MgHg2Te3 [Cc] / HSE06 with spin–orbit coupling / intrinsic electron or hole concentration at 600 K 5.4e+15 cm^-3 / intrinsic electron or hole concentration at 900 K 1.3e+17 cm^-3
MgHfN2 [I41/amd], electrons / r²SCAN with spin–orbit coupling / thermoelectric power (TEP) at 300 K with doping of 1e+18 per cubic centimetre -367 uV/K / thermoelectric power (TEP) at 300 K with doping of 1e+19 per cubic centimetre -180 uV/K / thermoelectric power (TEP) at 300 K with doping of 1e+20 per cubic centimetre -52 uV/K
monoclinic O8Si2V3 [Pc, #7] / r²SCAN+U and HSE06 / largest squared electromechanical coupling factor for thickness-shear vibration 4.5 % / highest e31,f under substrate clamping 1.16 C m⁻² / highest figure of merit for piezoelectric energy harvesting 8.4 GPa
monoclinic Se2Te [P21, #4], holes / r²SCAN with spin–orbit coupling (remark: The undoped crystal's own electrons and holes change the coefficient by 10 μV/K or more up to 10¹⁸ per cm³ at 900 K, and the second set's often at heavier doping and lower temperature too. Those values hang on the gap, and on giving electrons and holes the same relaxation time. r2SCAN usually makes a gap too narrow. HSE06 gives these bands a gap of 1.25 eV) / thermoelectric power (TEP) at 900 K with doping of 1e+18 per cubic centimetre 450 uV/K / thermoelectric power (TEP) at 900 K with doping of 1e+19 per cubic centimetre 446 uV/K / thermoelectric power (TEP) at 900 K with doping of 1e+20 per cubic centimetre 257 uV/K / thermoelectric power (TEP) at 900 K with doping of 1e+21 per cubic centimetre 91 uV/K
Hg3CdS4 [I-42m] / r²SCAN+rVV10 / average phonon frequency ⟨ω⟩ 154 cm⁻¹ / Debye temp. (from avg. phonon frequency) 296 K / widest gap in the phonon density of states 74 cm⁻¹ / vibrational zero-point energy 28.7 meV atom⁻¹ / isochoric specific heat capacity (298 K) 0.222 kJ/(kg K)
Sr2GeSe2S2 [Ama2] / r²SCAN and r²SCAN+rVV10 (remark: signs depend on the cell's orientation) / ionic contribution to the Pockels coefficient r13 -0.77 pm/V / ionic contribution to the Pockels coefficient r42 0.19 pm/V / ionic contribution to the Pockels coefficient r51 -0.30 pm/V / ionic contribution to the Pockels coefficient r23 -0.26 pm/V / ionic contribution to the Pockels coefficient r33 0.19 pm/V
rhombohedral Al4As4SeZn [R3m, #160] / r²SCAN with spin–orbit coupling / intrinsic σ/τ along the a axis at 900 K 0.00018 ×10¹⁸ per Ω m s / relaxation-time-normalized electrical conductivity of the undoped crystal parallel to the c axis at 900 K 6.3e-05 ×10¹⁸ per Ω m s
monoclinic As3SbSi2Zn2 [C2, #5] / r²SCAN / highest polar longitudinal optical phonon frequency 392 cm⁻¹
gray As [R-3m, #166] / r²SCAN with spin–orbit coupling (remark: The undoped crystal's own electrons and holes change the coefficient by 10 μV/K or more up to 10²⁰ per cm³ at 300 K, up to 10²¹ at 600 K and up to 10²¹ at 900 K, and the second set's often at heavier doping and lower temperature too. Those values hang on the overlap, and on giving electrons and holes the same relaxation time. r2SCAN can close a real gap. HSE06 gives these bands no gap) / 300 K thermoelectric power (TEP) without doping 12 uV/K / 600 K thermoelectric power (TEP) without doping 18 uV/K / 900 K thermoelectric power (TEP) without doping 17 uV/K
W2SeS3 [P-6m2], at 300 K / r²SCAN+rVV10 / κL,a 150 W/m-K / b-axis lattice thermal conductivity 150 W/m-K / lattice thermal conductivity along [001] 1.3 W/m-K
monoclinic Cu2Se3SnTeZn [Cm, #8] / r²SCAN+rVV10 / volume 24 A^3/atom
chalcopyrite CuFeS2 / HSE / ε_inf 10.2 / real part of the refractive index 3.19 / birefringence Δn 0.009 / reflectivity below the band gap 0.273 / electronic polarizability volume 12.9 Å³ per formula unit